Simulation summary

- MnCoPtNi (Imma, no. 74), (001)-plane biaxial strain: -3%: PBEsol calculated bandgap energy 0.00 eV
- titanium(III) nitride (TiN): revPBE DOS near E<sub>F</sub> (about ±0.2 eV) 0.436 states/eV per atom, Fermi-surface average of v<sub>F</sub> 6.871 10⁵ m/s, Hill-averaged shear modulus G<sub>H</sub> 182.4 GPa, Hill-averaged Young's modulus 445.8 GPa, C<sub>11</sub> 555.0 GPa, C<sub>12</sub> 123.0 GPa; vs measured: shear modulus 192 GPa (cubic), Young's modulus 450 GPa (298 K), C11 625 GPa (cubic), C12 171 GPa (cubic)
- ordered ZnS<sub>0.5</sub>Se<sub>0.5</sub> (P-4m2, no. 115): r2SCAN+D3(BJ) V/N 20.6 Å3/atom
- ordered PdGe<sub>0.25</sub>Si<sub>0.75</sub> (Pm, no. 6), (001)-plane biaxial strain: +3.6%: WC DOS near E<sub>F</sub> (about ±0.2 eV) 0.237 states/eV per atom
- CdPO<sub>3</sub> (R3, no. 146), uniaxial [0001] strain of +2.4%: PBE (remark: doubtful) average electron effective mass 1.61 mₑ
- ordered Sn<sub>0.25</sub>Si<sub>0.75</sub>C (P3m1, no. 156), (0001)-plane biaxial strain: +1%: PBE calculated bandgap energy 1.19 eV
- Ag4AuCuSn2 (Amm2): PBEsol ρ<sub>calc</sub> 10.96 g/cm³, mean nearest-neighbour (NN) spacing 2.849 angstrom, unit-cell parameter a 4.673 angstrom, b 5.784 angstrom, unit-cell edge length c 10.42 angstrom, average distance from the Ag site to its 12 nearest neighbors 2.919 angstrom
- PbTi<sub>2</sub>SiO<sub>6</sub> (P4mm, no. 99): LAK calculated bandgap energy 0.43 eV
- NaLaZr<sub>2</sub>O<sub>6</sub> (Fm-3m, no. 225): HSE06@PBE calculated minimum direct energy gap 4.751 eV
- Mn6ZnGe (P4/mmm): PBE (remark: not the ground state) formation enthalpy 0.08 eV atom⁻¹
- Ir<sub>2</sub>TlPb<sub>2</sub> (P-3m1, no. 164), uniaxial [0001] strain of -1.2%: PBE Fermi-level density of states 0.332 states/eV per atom
- titanium disulphide (TiS<sub>2</sub>) (Fm-3m, no. 225): r2SCAN (remark: doubtful) DOS near E<sub>F</sub> (about ±0.2 eV) 0.801 states/eV per atom